Calculated properties

Ca2HgO2Br2 (C2/m) by MACE-MPA-0+D3(BJ) (machine-learned potential) (remark: without LO-TO splitting) -> top optical phonon 574 cm-1
ordered TaSnS3.5Se0.5 (P3m1) by rVV10 (remark: without LO-TO splitting) -> top optical phonon 355 cm-1
COTe (R3m), 2 GPa by r²SCAN+D3(BJ) (remark: without LO-TO splitting) -> top optical phonon 1960 cm-1
CoPt3Ni4 (C2/m) by SevenNet-l3i5 (machine-learned potential) (remark: without LO-TO splitting) -> top optical phonon 264 cm-1
Cu4Ga3Sn3 (P3m1) by MACE-MPA-0 (machine-learned potential) (remark: without LO-TO splitting) -> top optical phonon 180 cm-1
CuHg2GaTe4 (I-4) by PBEsol (remark: without LO-TO splitting) -> top optical phonon 203 cm-1
C2Cl4N3P (Cmcm), 6 GPa by rVV10 (remark: without LO-TO splitting) -> top optical phonon 1512 cm-1
BaLaTi2C5 (P4/mmm) by PBEsol (remark: without LO-TO splitting) -> top optical phonon 687 cm-1
YTeS (Cm) by PBEsol (remark: without LO-TO splitting) -> top optical phonon 290 cm-1
Pb3SSe2 (P-3m1), biaxially strained by +1.5% in the (0001) plane by r²SCAN (remark: without LO-TO splitting) -> top optical phonon 197 cm-1
Nb2NiAl3 (R-3m) by PBEsol (remark: without LO-TO splitting) -> top optical phonon 538 cm-1
ordered Hg0.5Mg0.5Te (R3m) by vdW-DF (remark: without LO-TO splitting) -> top optical phonon 232 cm-1